With DFT (r2SCAN), we obtain for Sc5As4S in I4/m a number of electrons in occupied 3d states per Sc atom of 1.8, a centre of gravity of the occupied Sc 3d states with respect to the Fermi energy of -3.16 eV, a number of electrons in occupied 4s states per As atom of 1.6, a centre of gravity of the occupied As 4s states with respect to the Fermi energy of -11.28 eV, a number of electrons in occupied 4p states per As atom of 4.1 and a centre of gravity of the occupied As 4p states with respect to the Fermi energy of -3.16 eV.
With DFT (r2SCAN), we obtain for monoclinic InLa2Rb3O6 in C2/m a number of electrons in occupied 5s states per In atom of 0.6, an In 5s-band center vs. VBM (occupied states) of -4.03 eV, a number of electrons in occupied 5p states per In atom of 0.7, an In 5p-band center vs. VBM (occupied states) of -2.14 eV, a number of electrons in occupied 2p states per O atom of 5.0 and an O 2p-band center vs. VBM (occupied states) of -0.97 eV.
Calculations on hexagonal Y4C2BiSb in P-6m2 with DFT (r2SCAN) yield a number of electrons in occupied 4d states per Y atom of 1.9, a number of electrons in occupied 2p states per C atom of 3.4, a centre of gravity of the occupied C 2p states with respect to the Fermi energy of -1.77 eV, a number of electrons in occupied 6s states per Bi atom of 1.7, a centre of gravity of the occupied Bi 6s states with respect to the Fermi energy of -11.03 eV and a number of electrons in occupied 6p states per Bi atom of 3.5.
Calculations on tetragonal AlGa3Rh4La2 in P-4m2 with DFT (r2SCAN) yield a number of electrons in occupied 4s states per Ga atom of 1.1, a centre of gravity of the occupied Ga 4s states with respect to the Fermi energy of -6.89 eV, a number of electrons in occupied 4p states per Ga atom of 2.0, a centre of gravity of the occupied Ga 4p states with respect to the Fermi energy of -2.88 eV, a number of electrons in occupied 3p states per Al atom of 1.8 and a centre of gravity of the occupied Al 3p states with respect to the Fermi energy of -3.23 eV.
With r²SCAN+rVV10, we obtain for rhombohedral AuCs8I4Cl3 in R-3m a number of electrons in occupied 5p states per Cs atom of 6.0, a Cs 5p-band center vs. VBM (occupied states) of -7.28 eV, a number of electrons in occupied 5d states per Au atom of 10, an Au 5d-band center vs. VBM (occupied states) of -1.15 eV, a number of electrons in occupied 5p states per I atom of 5.7 and an I 5p-band center vs. VBM (occupied states) of -0.75 eV.
With DFT (r2SCAN), we obtain for tetragonal ZnAuPdMn in I-4m2 a number of electrons in occupied 3d states per Zn atom of 10 and a centre of gravity of the occupied Zn 3d states with respect to the Fermi energy of -7.56 eV.
With DFT (r2SCAN), we obtain for orthorhombic Sm2CN3Cl in Cmmm a number of electrons in occupied 5d states per Sm atom of 1.5, a Sm 5d-band center vs. VBM (occupied states) of -3.20 eV, a number of electrons in occupied 2p states per C atom of 1.9, a C 2p-band center vs. VBM (occupied states) of -6.17 eV, a number of electrons in occupied 2p states per N atom of 3.9 and a N 2p-band center vs. VBM (occupied states) of -3.40 eV.
With r²SCAN+rVV10, we obtain for monoclinic C5H3BrN2S in P2_1/c a number of electrons in occupied 3p states per S atom of 3.8, a S 3p-band center vs. VBM (occupied states) of -3.80 eV, a number of electrons in occupied 4p states per Br atom of 5.0 and a Br 4p-band center vs. VBM (occupied states) of -3.17 eV.